First-principles data

Al2FeIr2MnNb2 in P-4m2, No. 115, +1.5% equibiaxial strain in (001), other strain components zero / DFT-PBEsol / magnetic moment per atom: 0.12 μB/atom